Calculations on TiNi<sub>6</sub>Ge [No. 123] with r2SCAN yield an imaginary part of the interband dielectric function at 0.5 eV of 35, an imaginary part of the interband dielectric function at 0.75 eV of 42, an imaginary part of the interband dielectric function at 1 eV of 47, an imaginary part of the interband dielectric function at 1.25 eV of 55, an imaginary part of the interband dielectric function at 1.5 eV of 66 and an imaginary part of the interband dielectric function at 2 eV of 35.
With r2SCAN+rVV10, we obtain for Ba<sub>2</sub>Sr<sub>4</sub>As<sub>3</sub>O<sub>2</sub> [No. 139] a barium electric field gradient (V<sub>zz</sub>) of -12.9 ×10²¹ V/m², an EFG asymmetry parameter η at the Ba site of 0.00, an absolute value of the nuclear quadrupole coupling constant of barium of 73.7 MHz, a highest pure quadrupole resonance frequency of barium of 36.9 MHz, a strontium electric field gradient (V<sub>zz</sub>) of -9.34 ×10²¹ V/m² and an EFG asymmetry parameter η at the Sr site of 0.02.
Calculations on C<sub>14</sub>H<sub>15</sub>FeNO<sub>2</sub> [No. 4] with r2SCAN + spin-orbit coupling yield a spin splitting ΔE<sub>VB</sub> of 0.00 meV and a spin splitting Δ<sub>CB</sub> of 0.00 meV.
Calculations on Co<sub>2</sub>O(PO<sub>4</sub>) [No. 15] with r2SCAN+U yield an average volume per atom of 10.8 Å³ per atom.
Calculations on Sr<sub>7</sub>Ni [No. 15] with r2SCAN yield a calculated VBM–CBM gap of 0.00 eV.
With r2SCAN+U, we obtain for ZnMnTa<sub>2</sub>O<sub>8</sub> [No. 5] a hole eff. mass (29° from [10−1]) of 4.6 m0, a hole effective mass m<sub>h</sub>* at 33° from the (100) normal of 5.5 m0 and a b-axis hole mass m<sub>h</sub>,b of 7.8 m0.
Calculations on YPdAsO [No. 129] with HSE06 yield a calculated VBM–CBM gap of 0.00 eV.
Calculations on La<sub>2</sub>Rh<sub>4</sub>ZnSn<sub>3</sub> [No. 115] with r2SCAN yield a lanthanum electric field gradient (V<sub>zz</sub>) of -3.37 ×10²¹ V/m², an EFG asymmetry parameter η at the La site of 0.45, an absolute value of the nuclear quadrupole coupling constant of lanthanum of 16.8 MHz, a highest pure quadrupole resonance frequency of lanthanum of 3.52 MHz, a zinc electric field gradient (V<sub>zz</sub>) of 2.13 ×10²¹ V/m² and an EFG asymmetry parameter η at the Zn site of 0.00.
With r2SCAN, we obtain for Ba<sub>2</sub>As<sub>2</sub>O<sub>7</sub> (barium pyroarsenate) [No. 2] an elastic constant C<sub>11</sub> of 93.6 GPa, an elastic constant C<sub>12</sub> of 16.5 GPa, an elastic constant C<sub>13</sub> of 24.8 GPa, an elastic constant C<sub>22</sub> of 95.4 GPa, an elastic constant C<sub>23</sub> of 29.1 GPa and an elastic constant C<sub>33</sub> of 112 GPa.
Calculations on Y<sub>2</sub>Au<sub>2</sub>In [No. 127] with r2SCAN yield a mean Y Bader volume of 15.6 Å3, a mean Au Bader volume of 28.6 Å3 and a mean In Bader volume of 28.6 Å3.
With HSE06, we obtain for AlW<sub>4</sub>S<sub>8</sub> [No. 216] a max abs(m) in W atomic spheres of 0.16 Bohr magnetons.
Calculations on K3Ba2AmO6 [C2/m] with r2SCAN shifted to the HSE06 gap yield a refractive index extrapolated to infinite wavelength of 1.87, a high-frequency dielectric constant ε<sub>∞</sub> of 3.50, a refractive index n (λ = 589 nm) of 1.92, a birefringence Δn at long wavelengths of 0.071, a double refraction for 589 nm light of 0.086 and an energy at which direct absorption first reaches 1 per micrometre of 2.77 eV.
With r2SCAN+U, we obtain for BiMnPaO<sub>6</sub> [No. 149] an effective mass of conduction electrons within the a–b plane of 6.9 m0 and an effective mass of electrons along the crystallographic c axis of 3.6 m0.
Calculations on Sc<sub>2</sub>Mn<sub>3</sub>RhSi<sub>4</sub> [No. 115] with r2SCAN yield a μ_0M_s of 0.11 T and an electron spin polarisation at ε<sub>F</sub> of -21 %.
With r2SCAN+rVV10, we obtain for NbSiSe [No. 129] a K<sub>0</sub> of 67 GPa.
With r2SCAN, we obtain for YPd<sub>2</sub>Ga<sub>2</sub> [No. 139] an unscreened plasma frequency of 6.32 eV, a r.m.s. Fermi speed of 7.12 ×10⁵ m/s, a figure of merit ρ<sub>0λ</sub> of 9.24 ×10⁻¹⁶ Ω m², a ħω_p,min of 4.38 eV, a largest intraband plasma frequency of 7.09 eV and a resistivity × MFP along the best axis of 7.27 ×10⁻¹⁶ Ω m².
With r2SCAN+rVV10, we obtain for Y<sub>4</sub>GaTe<sub>3</sub> [No. 65] a ⟨q<sub>Bader</sub>⟩(Y) of 1.66 e, a ⟨q<sub>Bader</sub>⟩(Ga) of -2.20 e and a ⟨q<sub>Bader</sub>⟩(Te) of -1.48 e.
Calculations on BaAgO2 [Cmcm] with r2SCAN yield a reflectance at 450 nm of 16 %, a reflectance at 550 nm of 34 %, a reflectance at 633 nm of 41 % and a reflectance at 650 nm of 42 %.
Calculations on C<sub>22</sub>H<sub>34</sub>Al<sub>2</sub>N<sub>2</sub> [No. 2] with r2SCAN+rVV10 yield a m<sub>e</sub>* (6° from [101]) of 2.1 m0 and an effective electron mass at 9° to the b* axis of 17 m0.
With r2SCAN, we obtain for ZnIrTaO<sub>6</sub> [No. 102] a slope of E<sub>g</sub> versus pressure of -2.8 meV/GPa, a calculated change in band gap per unit volumetric strain of 0.60 eV, a calculated derivative of the smallest direct gap with respect to ln V of -0.24 eV, a logarithmic volume derivative of the magnetic moment of 0.17 and a bulk modulus of 211 GPa.
Calculations on RbTi2(PO4)3 [R-3c] with r2SCAN + spin-orbit coupling yield a spin splitting ΔE<sub>VB</sub> of 0.00 meV, a spin-splitting coefficient α<sub>VB</sub> of 0.00 eV Å, a spin splitting Δ<sub>CB</sub> of 0.00 meV and a spin-splitting coefficient α for conduction electrons of 0.00 eV Å.
With r2SCAN+rVV10, we obtain for AlPSe [No. 11] an elastic constant C<sub>44</sub> of 25.9 GPa, an elastic constant C<sub>55</sub> of 10.6 GPa, an elastic constant C<sub>66</sub> of 5.1 GPa, an elastic constant C<sub>15</sub> of 0.8 GPa, an elastic constant C<sub>25</sub> of -3.4 GPa and an elastic constant C<sub>35</sub> of -12.3 GPa.
With r2SCAN, we obtain for ZrMnNiSi2 [I-4m2] a shear modulus G of 78.5 GPa, a Young's modulus of 200 GPa, a lateral contraction ratio ν of 0.27, a density of 6.08 g cm⁻³, a bulk modulus of 146 GPa and a universal elastic anisotropy index of 0.08.
With r2SCAN, we obtain for Mg4AgAu3 [R-3m] a calculated VBM–CBM gap of 0.00 eV.
Calculations on Ta<sub>4</sub>PtSi [No. 124] with r2SCAN yield a mean Ta Bader volume of 16.1 Å3, a mean Pt Bader volume of 19.7 Å3 and a mean Si Bader volume of 16.6 Å3.
Calculations on C<sub>24</sub>H<sub>30</sub>B<sub>2</sub>N<sub>2</sub>O<sub>2</sub> [No. 2] with HSE06 yield a calculated VBM–CBM gap of 2.41 eV.
Calculations on BaMg<sub>4</sub>Au<sub>2</sub> [No. 136] with r2SCAN yield a reflectance at 450 nm of 69 %, a reflectance at 550 nm of 72 %, a reflectance at 633 nm of 71 % and a reflectance at 650 nm of 71 %.
Calculations on CaRuO4 [I41/amd] with r2SCAN yield a K<sub>0</sub> of 77 GPa.
With r2SCAN+rVV10, we obtain for Ba<sub>2</sub>ZnAs<sub>2</sub> [No. 72] a VB1–VB2 splitting of 0.00 eV.
With r2SCAN, we obtain for Ac<sub>3</sub>Mg<sub>2</sub>VO<sub>9</sub> [No. 164] a m*<sub>DOS</sub> (electrons) of 5.5 m0, an effective conduction band density of states (300 K) of 3.2e+20 cm⁻³, a ΔE to next CB of 0.10 eV, a hole effective mass m<sub>h</sub>* of 2.0 m0, a density of states effective mass of holes of 3.9 m0 and a N<sub>v</sub> at 300 K of 1.9e+20 cm⁻³.
With r2SCAN, we obtain for V4Ni5 [I4/mmm] a bare Drude plasma energy of 2.52 eV, a lowest plasmon energy of 13.15 eV, a percentage of solar radiation absorbed by an opaque slab of 36 %, a luminous transmittance of a 10 nm thick film of 11 % and an interband ε<sub>2</sub> averaged over 800–2500 nm of 53.
Calculations on NaHg<sub>2</sub>AlF<sub>8</sub> [No. 12] with r2SCAN yield a calculated minimum direct energy gap of 2.94 eV and a calculated E<sub>g</sub>^SOC of 2.68 eV.